Computed values

1. a Ga vacancy near the interface of Si3N4 on the polar faces of Al0.25Ga0.75N, 0.7 Å into the Al0.25Ga0.75N from interface 1, the metal face, (0001), of Al0.25Ga0.75N against Si3N4, at a site bonded to 4 N: TASK (remark: one site in one model; the same calculation in HSE06 missed its lab check) effective U for charge state -1 0.68 eV, effective U for charge state -2 0.54 eV
2. interstitial H near the HfO2/GaAs(110) interface, 5.4 Å into the amorphous HfO2 from interface 1, the upper (110) face of GaAs against HfO2, bonded to 1 O at charge +1, bonded to 2 Hf at charge -1: TASK (remark: one site in one model; the H stays a proton, with its electrons on the stack's own atoms; the same calculation in HSE06 missed its lab check) effective U for charge state 0 -3.34 eV
3. interstitial O near the SiO2/Si0.5Ge0.5(001) interface, with Si0.5Ge0.5 strained to match Si, depth 0.8 Å in Si0.5Ge0.5 (interface 2), 2-fold Si coordination for q = 0, 2-fold for q = -2: HISS (remark: one site in one model; the defect moves or rebonds away from this site; not converged with the cell's size; its depth differs with its charge; the same calculation in HSE06 missed its lab check) effective U for charge state -1 -2.55 eV
4. O vacancy near the interface of nitrided SiO2 on 4H-SiC(11-20), d = 0.6 Å from interface 1 into a-SiO2, local coordination 2 × Si: HSE06 (remark: one site in one model; this method missed its lab check) effective U for charge state +1 -0.18 eV, effective U for charge state 0 4.64 eV